Calculated properties

At the r2SCAN, for the best-conducting or the mean polarisation level, Rb₆SeI (#38) (wavelength: 633, thickness: 10) shows a lowest plasmon energy for the electric field along the most conductive direction or averaged over directions of 1.70 eV. At the r2SCAN, for the best-conducting or the mean polarisation level, CaPd₅ intermetallic (#191) shows a lowest plasmon energy for the electric field along the most conductive direction or averaged over directions of 7.70 eV. According to r2SCAN, for the best-conducting or the mean polarisation, RuYSiH (#129) (wavelength: 633, thickness: 10) has a lowest plasmon energy for the electric field along the most conductive direction or averaged over directions of 17.85 eV. According to r2SCAN, for the best-conducting or the mean polarisation, potassium arsenide (KAs₈) (#164) has a lowest plasmon energy for the electric field along the most conductive direction or averaged over directions of 15.94 eV. At the PBEsol, for the best-conducting or the mean polarisation level, Ca₄ZrPt₂Ag₂ intermetallic (#139) (wavelength: 633, thickness: 10) (remark: above a zero of ε1 at 3.19 eV that is too damped to count) shows a lowest plasmon energy for the electric field along the most conductive direction or averaged over directions of 10.66 eV. According to r2SCAN, for the best-conducting or the mean polarisation, barium aluminum silicide (BaAlSi₃) (#107) (remark: above a zero of ε1 at 2.06 eV that is too damped to count) has a lowest plasmon energy for the electric field along the most conductive direction or averaged over directions of 13.02 eV. At the PBEsol, for the best-conducting or the mean polarisation level, Pd₂BeAl intermetallic (#225) (wavelength: 633, thickness: 10) (remark: above a zero of ε1 at 2.88 eV that is too damped to count) shows a lowest plasmon energy for the electric field along the most conductive direction or averaged over directions of 17.90 eV. At the r2SCAN, for the best-conducting or the mean polarisation level, Ti₂O₂NI (#11) shows a lowest plasmon energy for the electric field along the most conductive direction or averaged over directions of 3.03 eV. According to r2SCAN+rVV10, for the best-conducting or the mean polarisation, LiCa2CuSb4 (Pm) has a lowest plasmon energy for the electric field along the most conductive direction or averaged over directions of 2.78 eV. According to r2SCAN, for the best-conducting or the mean polarisation, SrMg₃Pd intermetallic (#127) has a lowest plasmon energy for the electric field along the most conductive direction or averaged over directions of 8.76 eV. According to PBE, for the best-conducting or the mean polarisation, calcium zirconium sulfide (Ca₂Zr₂S₅) (#164) (wavelength: 633, thickness: 10) has a lowest plasmon energy for the electric field along the most conductive direction or averaged over directions of 11.43 eV. According to r2SCAN, for the best-conducting or the mean polarisation, ThCr2Si2-type BaPd2As2 (I4/mmm) has a lowest plasmon energy for the electric field along the most conductive direction or averaged over directions of 3.01 eV. According to PBEsol, for the best-conducting or the mean polarisation, SrPo6Te2 (P4/nmm) (wavelength: 350, thickness: 10) (remark: above a zero of ε1 at 4.51 eV that is too damped to count) has a lowest plasmon energy for the electric field along the most conductive direction or averaged over directions of 13.60 eV. At the PBE, for the best-conducting or the mean polarisation level, Li₂PdZn intermetallic (#216) (wavelength: 633, thickness: 10) shows a lowest plasmon energy for the electric field along the most conductive direction or averaged over directions of 6.77 eV. At the r2SCAN, for the best-conducting or the mean polarisation level, zirconium ruthenium antimonide (Zr₆RuSb₂) (#189) (wavelength: 633, thickness: 10) (remark: above a zero of ε1 at 2.89 eV that is too damped to count) shows a lowest plasmon energy for the electric field along the most conductive direction or averaged over directions of 17.64 eV. According to r2SCAN+rVV10, for the best-conducting or the mean polarisation, yttrium thallium carbide (Y₂Tl₂C) (#164) (wavelength: 633, thickness: 10) has a lowest plasmon energy for the electric field along the most conductive direction or averaged over directions of 11.48 eV.